DFT results

compound, case, theory, remark, onset of the O K-edge absorption (where the cross-section reaches 0.25 Mb) [eV], centroid of the O K-edge absorption (over 528 to 548 eV) [eV], peak energy of the O K-edge absorption (1st of 2 peaks) [eV], peak energy of the O K-edge absorption (2nd of 2 peaks) [eV]
"a-InGaZnO4 (low density, 4.75 g/cc)", "O atom (neighbours Zn at 1.86 Å (which has 3 O), Ga at 1.93 Å (4 O), Ga at 1.98 Å (5 O); 3.73 Å from the defect) at an O vacancy (charge +2; the missing O was bonded to 2 In and 1 Zn; nearest metals In at 2.5 Å, Zn at 2.6 Å, In at 2.7 Å, Ga at 3.3 Å and Ga at 3.6 Å), convolved with a 1 eV broadening function, energies calibrated on the observed peak of ZnO", LAK with a full core hole on r2SCAN geometries, such values missed their lab check; a learned potential made the glass; the structure isn't a minimum in HSE06; includes a lasting rearrangement of the glass, 531.60, 538.47, 534.5, 541.0